cubic Pt7Pd (space group Fm-3m, cubic), at 3 GPa by WC -> electronic density of states near the Fermi level (within about 0.2 eV) 1.846 states/eV per atom
rhombohedral ZrNb3Os (space group R3m, rhombohedral) by PET-OMat-S (machine-learned potential) -> arithmetic mean of the Voigt and Reuss shear moduli 62.06 GPa, Hill-averaged Young's modulus 167.4 GPa, C11 260.7 GPa, C12 144.9 GPa, C13 147.0 GPa, C33 264.6 GPa
Fe2Pt3Ni2 (space group Cm), -3% biaxial strain in the (010) plane by EAM (force field) -> mean atomic volume 12.0 Å^3/atom
orthorhombic V15Co (space group Cmmm, orthorhombic) by r2SCAN -> electronic density of states near the Fermi level (within about 0.4 eV) 1.375 states/eV per atom
tetragonal CoNi3Ge2 (space group P4mm, tetragonal), +0.8% biaxial strain in the (001) plane by LDA -> electronic density of states near the Fermi level (within about 0.2 eV) 0.691 states/eV per atom
tetragonal Ru8Al (space group I4/mmm, tetragonal) by PET-OMat-S (machine-learned potential) -> heat of formation 0.28 eV/atom
tetragonal Pb4HgSe5 (space group I4/mmm, tetragonal) by GAM -> heat of formation -0.33 eV/atom
monoclinic NbRu3O8 (space group C2/m, monoclinic) by AM05 -> electronic density of states near the Fermi level (within about 0.4 eV) 0.722 states/eV per atom
tetragonal Zn4Ag4Bi3Sb (space group I4mm, tetragonal) by PBEsol -> mean atomic volume 20.4 Å^3/atom
Sc3FeO6 (space group R-3) by r2SCAN (remark: not the ground state) -> C44 81.21 GPa, largest atomic spin magnetic moment 4.081 μ_B, VRH Poisson's ratio 0.308, longitudinal sound speed in the polycrystalline material 8.464 km s⁻¹, polycrystalline shear wave velocity 4.462 km s⁻¹, elastic Debye temperature θ_D 657.9 K
orthorhombic HfRhP (space group Pnma, orthorhombic) by PET-OMat-S (machine-learned potential) -> K_0 206 GPa
tetragonal ZrIr2Co (space group P4/mmm, tetragonal) by HSE06 -> elastic Debye temperature θ_D 431.8 K
CuAlC4N4 (space group P-43m) by v2-sregTM (remark: doubtful) -> hole eff. mass (directional harmonic avg.) 5.592 m_0
tetragonal Sr5Bi2OSe (space group P4/mmm, tetragonal) by r2SCAN -> K_0 41 GPa
orthorhombic LiCN (space group Pnma, orthorhombic), +1.2% shear strain between [001] and [010] by r2SCAN0 -> calculated band-gap energy 8.45 eV
tetragonal YMn2P2 (space group I4/mmm, tetragonal) by r2SCAN (remark: doubtful: it relaxed to a cell whose proportions differ from the given one's by over 8%) -> heat of formation -0.93 eV/atom